| compound | symmetry | functional | average distance d_avg from Hf to the 6 nearest atoms [Å] |
|---|---|---|---|
| monoclinic ordered Hf0.5Ti0.5Te2 | No. 12 | r2SCAN+D3(BJ) | 2.852 |